Computed values

K1 P2 Sb1 (Fd3̄m, cubic) | DFT (PBE) | E_f: 0.55 eV/atom
Co1 Ge1 Pd1 Si1 (Pmn2₁, orthorhombic) | DFT (PBE) (remark: doubtful: it includes the strain energy of another functional's geometry) | E_f: -0.31 eV/atom
As1 Cl6 Cu1 K2 (Fm3̄m, cubic) | DFT (PBEsol) | E_f: -1.21 eV/atom
NiGe (P213) | r2SCAN meta-GGA (remark: doubtful: it includes the strain energy of another functional's geometry) | E_f: -0.10 eV/atom
Al1 As8 B7 (P6̄m2, hexagonal) | PET-OMAD-S (machine-learned potential) (remark: doubtful: it includes the strain energy of another functional's geometry) | E_f: 0.63 eV/atom
Cl6 Gd3 N1 (P1̄, triclinic) | PBE+U | E_f: -2.58 eV/atom
Cl4 Mg1 Zn1 (Cmmm, orthorhombic) | RPBE | E_f: -1.48 eV/atom
Cd1 Mg2 S4 Zn1 (P4/mmm, tetragonal) | r2SCAN meta-GGA | E_f: -1.17 eV/atom
YNbO4 (Pmc21) | MACE-MPA-0 (machine-learned potential) | E_f: -3.11 eV/atom
Ga1 In3 S4 (I4̄2m, tetragonal) | DFT (PBEsol) | E_f: -0.49 eV/atom
Ag1 Cu1 Pt1 Sn1 (F4̄3m, cubic) | DFT (PBEsol) | E_f: -0.14 eV/atom
Ge2 Sb2 Se5 (Cm, monoclinic) | DFT (PBEsol) | E_f: -0.22 eV/atom
Mo1 N2 W1 (P3m1, trigonal) | PET-OMat-S (machine-learned potential) | E_f: -0.39 eV/atom
Mo1 Re1 S4 (P6̄m2, hexagonal) | DFT-LDA (remark: doubtful: it includes the strain energy of another functional's geometry) | E_f: -0.76 eV/atom
Li2 Y1 (Fd3̄m, cubic) | DFT (PBEsol) | E_f: 0.12 eV/atom
As1 Ga5 Sb4 (R3m, rhombohedral) | DFT (PBE) (remark: doubtful: it includes the strain energy of another functional's geometry) | E_f: -0.18 eV/atom
Cr5 N6 Ta1 (C2/m, monoclinic) | DFT-LDA | E_f: -0.98 eV/atom
Li3Ag3PAs (P3m1) | r2SCAN+rVV10 (remark: doubtful: it includes the strain energy of another functional's geometry) | E_f: -0.35 eV/atom
Mn1 O3 Zn1 (I4/mcm, tetragonal) | DFT (PBEsol) | E_f: -1.45 eV/atom
Ge1 O8 Si1 Sn2 (C2, monoclinic) | DFT (PBE) (remark: doubtful: it includes the strain energy of another functional's geometry) | E_f: -1.62 eV/atom
Cd1 Ge3 Rh1 (I4mm, tetragonal) | DFT (PBE) (remark: doubtful: it includes the strain energy of another functional's geometry) | E_f: -0.03 eV/atom
C2 Ge1 Pb2 (R3m, rhombohedral) | DFT-LDA | E_f: 0.86 eV/atom
Bi1 Mg1 Mn1 (F4̄3m, cubic) | optB86b-vdW | E_f: 0.21 eV/atom
Cu1 Nb1 O3 (R3̄c, rhombohedral) | MACE-MPA-0 (machine-learned potential) | E_f: -1.95 eV/atom